Calculated properties

Q: What does DFT (r2SCAN) give for Li2In3Si2As [Imm2]?
A: The calculated density is 4.53 g cm⁻³, the formation energy ΔE$_{cp}$ relative to the most competing phases is 71 meV atom⁻¹ and the cohesion energy is 3.06 eV/atom.

Task: estimate the r2SCAN+D4 result for Hg9Al2Ge4F24 [P-1].
Answer: calculated density 7.45 g cm⁻³, formation energy ΔE$_{cp}$ relative to the most competing phases 18 meV atom⁻¹ and D(E$_F$) 0.05 per eV per atom

Task: estimate the r2SCAN+rVV10 result for monoclinic NaBiCl$_4$ [P2/c].
Answer: calculated density 3.75 g cm⁻³, formation energy ΔE$_{cp}$ relative to the most competing phases 6 meV atom⁻¹ and cohesion energy 3.00 eV/atom

Q: What does DFT (r2SCAN) give for tetragonal AlBN$_2$ [I-42d]?
A: The calculated density is 3.43 g cm⁻³, the formation energy ΔE$_{cp}$ relative to the most competing phases is 275 meV atom⁻¹ and the cohesion energy is 6.07 eV/atom.